HfZrGe2O8 in I-4, at 5 GPa by DFT (PBE) => V/N 10.5 Å³ per atom
In3Ga3As5Sb in Cm by DFT-LDA => ΔE_f -0.22 eV atom⁻¹
SnGeBi4S8 in C2/m by rVV10 => softest optical mode frequency at q = 0 (negative if unstable) -58.27 cm⁻¹
BaMg2Bi2 in P-3m1, +1.5% biaxial strain in the (0001) plane by PET-OMAD-S+D3(BJ) (machine-learned potential) => strain-induced change in total energy 3.206 meV per atom, average in-plane stress (tensile positive) 1.031 GPa
IrPdNi2Si4 in Pm by DFT (PBEsol) => V/N 13.1 Å³ per atom
CdZn2SeTe2 in Cm, -1.2% biaxial strain in the (010) plane by DFT (PBEsol) => calculated bandgap 0.83 eV
ZnO in F-43m, +1.5% biaxial strain in the (111) plane by HSE06 hybrid DFT => calculated lowest direct band-gap energy E_dir 2.149 eV [experiment: unstrained ZnO (zinc blende, F-43m): band gap = 3.27 eV]
CaAl2Si2-type BaCd2As2 by DFT (PBE) => bulk elastic modulus 44 GPa
Au2ScGaO4 in P-3m1 by SevenNet-0 (machine-learned potential) => bulk elastic modulus 145 GPa
Ta2WCrN2 in P4mm by DFT (PBEsol) => ΔE_f -0.88 eV atom⁻¹
Pb2HfZrO6 in P4/mmm by DFT (PBE) => ΔE_f -2.51 eV atom⁻¹
W2GeSi3 in Amm2 by r2SCAN meta-GGA => DOS near E_F (about ±0.2 eV) 0.081 states/eV per atom
MnGa in P4/mmm, on the lattice of TiGa by DFT (PBEsol) (remark: without LO-TO splitting) => highest Γ-point phonon frequency 181 cm⁻¹
In2S2Te in I41md by r2SCAN meta-GGA => ΔE_f -0.65 eV atom⁻¹
In2ScAlN4 in P3m1 by PET-MAD-S 1.6 (machine-learned potential) (remark: without LO-TO splitting) => highest Γ-point phonon frequency 765 cm⁻¹
WMoS2Se2 in P3m1, -1% biaxial strain in the (0001) plane by r2SCAN+rVV10 (remark: without LO-TO splitting) => highest Γ-point phonon frequency 448 cm⁻¹
ScGa3Al2N6 in Cm by optB88-vdW (remark: doubtful) => hole eff. mass (directional harmonic avg.) 0.692 m₀
ScTaGa2 in Pmm2 by r2SCAN meta-GGA => calculated bandgap 0.00 eV
ordered Ge0.25Si0.75O2 in P312 by DFT (PBEsol) => mass density 2.415 g/cm^3, average nearest-neighbor distance ⟨d_NN⟩ 1.626 angstrom, unit-cell edge length a 5.083 angstrom, c lattice constant 17.51 angstrom
SiO2 (silica) in Cc, +2.4% shear strain between [100] and [010] by DFT (PBEsol) => effective mass of electrons 0.56 m₀ [experiment: SiO2 (amorphous): electron mass = 0.5 m_e (film, tunnelling effective mass, thermally grown thin oxide, Fowler-Nordheim tunnelling)]
ordered Ge1.5Si1.5N4 in R3, -1.2% biaxial strain in the (0001) plane by PBEsol+D3 => calculated lowest direct band-gap energy E_dir 3.116 eV
LiLaTi2O6 in P4/mmm by MACE-MPA-0 (machine-learned potential) => V/N 11.9 Å³ per atom
Ta4RuS8 in P-3m1, +1.5% biaxial strain in the (0001) plane by LDA+SOC => DOS near E_F (about ±0.4 eV) 0.487 states/eV per atom
ZrWTe8 in P422 by PET-OMat-S (machine-learned potential) => bulk elastic modulus 25 GPa